First-principles data

elementary step SiCl* + H* → HCl* + Si* on CoSi2(110) with mixed Co/Si termination; harmonic transition-state theory on RPBE//rev-vdW-DF2; log10 of the forward rate constant in s⁻¹ (200 °C, per site at unit coverages) -6.0; log10 of the forward rate constant in s⁻¹ (300 °C, per site at unit coverages) -2.5; log10 of the forward rate constant in s⁻¹ (400 °C, per site at unit coverages) -0.1; log10 of the backward rate constant in s⁻¹ (300 °C, per site at unit coverages) 9.7
Ni diffusion along the Σ3 (112)[1-10] symmetric tilt grain boundary in fcc Al; r2SCAN (remark: this method missed its lab check); activation energy including any defect formation (along [1-10]) 0.94 eV
amorphous In-Ga-Zn oxide (In:Ga:Zn = 2:1:2), In atom (bonded to 5 O at 2.04 to 2.19 Å), defect-free, quenched sample 7; LAK on r2SCAN geometries (remark: such values missed their lab check, which had only other elements; a learned potential made the glass); quadrupole coupling C_Q of ¹¹⁵In 184 MHz
free-standing (100) slab of nonpolar orthorhombic (Pbcn) HfO2 with 6 cation layers, indexed on a 4.9 × 5.7 × 5.2 Å cell, at -1.5% biaxial strain, bare; one-shot HSE06 on r2SCAN+rVV10 orbitals and geometries (remark: not checked against measurements; it may have no barrier to the lower form; only metastable); surface energy (mean of both faces, relative to the equally strained crystal) 2.09 J/m2; energy relative to the bulk monoclinic (P21/c) phase without strain 705.7 meV per cation